{"compound": "Al1 Sc1", "space_group": "Pm3̄m", "system": "vacancy-mediated migration of Ni, occupying the Sc lattice site, associated with a missing Sc atom", "method": "RPBE on r²SCAN geometries", "remark": "not checked against measurements; the whole cell distorts, so it may depend on the cell's size; may not be converged with the cell's size", "solute-vacancy binding energy (positive if they attract) [eV]": 0.10}
{"compound": "C1 N1 Ti2", "space_group": "I4₁/amd", "system": "vacancy-mediated migration of Ir, ordered alloy, substitutional on the Ti site, paired with a Ti vacancy", "method": "RPBE on r²SCAN geometries", "remark": "not checked against measurements", "solute-vacancy binding energy (positive if they attract) [eV]": 0.38}
{"compound": "hafnium diboride", "space_group": "P6/mmm", "system": "vacancy-mediated migration of vanadium, occupying the Hf lattice site, associated with a missing Hf atom", "method": "r²SCAN", "remark": "not checked against measurements; may not be converged with the cell's size", "solute-vacancy binding energy (positive if they attract) [eV]": 0.26}
{"compound": "Al3 Ni2", "space_group": "P3̄m1", "system": "vacancy-mediated migration of K, occupying the Ni lattice site, associated with a missing Ni atom", "method": "optB86b-vdW on r²SCAN geometries", "remark": "not checked against measurements; the host rearranges differently round the pair and the lone vacancy; in the lowest pair an atom of Al has filled the Ni vacancy and left its own site empty", "solute-vacancy binding energy (positive if they attract) [eV]": 2.53}
{"compound": "dinickel silicide", "space_group": "Pnma", "system": "vacancy-mediated migration of Ta, Ni-site species + V_Ni pair, cell setting with b < a < c", "method": "RPBE on r²SCAN geometries", "remark": "not checked against measurements", "solute-vacancy binding energy (positive if they attract) [eV]": 0.23}
{"compound": "platinum dialuminide", "space_group": "Fm3̄m", "system": "vacancy-mediated migration of Co, occupying the Al lattice site, associated with a missing Al atom", "method": "optB86b-vdW on r²SCAN geometries", "remark": "not checked against measurements", "solute-vacancy binding energy (positive if they attract) [eV]": 0.28}
{"compound": "niobium carbide", "space_group": "Fm3̄m", "system": "vacancy-mediated migration of Bi, occupying the Nb lattice site, associated with a missing Nb atom", "method": "PBEsol on r²SCAN geometries", "remark": "not checked against measurements; the ideal crystal is unstable in this method; the host rearranges differently round the pair and the lone vacancy", "solute-vacancy binding energy (positive if they attract) [eV]": 0.73}
{"compound": "titanium carbide", "space_group": "Fm3̄m", "system": "vacancy-mediated migration of Be, occupying the Ti lattice site, associated with a missing Ti atom", "method": "r²SCAN", "remark": "not checked against measurements", "solute-vacancy binding energy (positive if they attract) [eV]": 1.34}